DFT results

| formula | space group | functional | average bond length from Sr to its 5 closest atoms [Å] |
|---|---|---|---|
| Sr2BiSbO6 | C2/m, monoclinic | HSE06 hybrid DFT | 2.573 |